Computed values

Sr3Cu2Si3 (space group Cmcm, #63); r2SCAN meta-GGA; net magnetization 0.00 μ_B/atom
Ca2Si3O8 (space group C2/m, #12); r2SCAN+rVV10; net magnetization 0.00 μ_B/atom